Computed values

PBEsol on r²SCAN+rVV10 geometries gives lanthanum replacing hafnium paired with a vacancy of oxygen at the 180-degree domain wall on (110) in polar orthorhombic (Pca21) Hf₀.₅Zr₀.₅O₂ (opposite tetragonal pattern in the two domains, no polar-layer offset, cation species alternating plane by plane along [001], defect complex of charge +1 at fractional coordinates (0, 0, 0) and (0.25, -0.25, -0.25) of the nonpolar parent phase, 3-fold oxygen site, one complex per 74 Å² of wall) (remark: not checked against measurements; the defect changes its form as the wall passes; uncorrected for its images' field, which can attract the wall) a size of its energy difference between the two domains of 0.220 eV.